CH3-terminated amorphous SiO2 (4.1 Si-CH3 nm⁻²), C atom (bonded to 2 N, and to Si of the surface) of intact adsorbed 1,3-dimethylimidazol-2-ylidene, coverage 0.69 per nm²; HSE06 ΔSCF on r²SCAN+rVV10 geometries (remark: not checked against measurements; one small patch, and a learned potential made the glass); core-level C 1s binding-energy shift (relative to C bonded to 2 N in gaseous IMe) 1.37 eV